formula; space group; case; theory; remark; result
ordered Sn0.125Ge0.875; Cm; under an applied pressure of 2 GPa; PBE+rVV10L; -; DOS near EF (about ±0.2 eV) 0.035 states/eV per atom
Ti3Co5; Im-3m; -; DFT (PBE); -; "DOS near EF (about ±0.2 eV) 1.415 states/eV per atom; spin polarization near EF -51.78 %; maximum local spin moment 0.811 μ_B"
PtNi3SiGe3; Pm; -3.6% biaxial strain in the (001) plane, other dimensions held; DFT (PBE); -; DOS near EF (about ±0.2 eV) 0.328 states/eV per atom
PtGe3Se3Te; P4/mmm; -; DFT (PBEsol); doubtful; DOS near EF (about ±0.2 eV) 0.250 states/eV per atom
CoAu2AgSn4; P2/m; -; DFT (PBEsol); -; "DOS near EF (about ±0.2 eV) 0.528 states/eV per atom; spin polarization near EF -6.78 %; maximum local spin moment 0.335 μ_B"
Ag3In3Sn2; Pmm2; under an applied pressure of 1 GPa; DFT-LDA; -; DOS near EF (about ±0.2 eV) 0.351 states/eV per atom
Re3Ir; I4/mmm; +2% biaxial strain parallel to (001), zero out-of-plane strain; DFT (PBE); -; "DOS near EF (about ±0.2 eV) 0.807 states/eV per atom; average Fermi velocity 5.371 10⁵ m/s; energy relative to the unstrained structure 29.33 meV atom⁻¹; mean in-plane stress σ∥ (positive = tensile) 15.03 GPa"
Fe2PtNi; Pmmm; +3% biaxial strain parallel to (001), zero out-of-plane strain; DFT-LDA; -; "DOS near EF (about ±0.2 eV) 0.728 states/eV per atom; average Fermi velocity 3.668 10⁵ m/s; spin polarization near EF -44.82 %; maximum local spin moment 2.690 μ_B"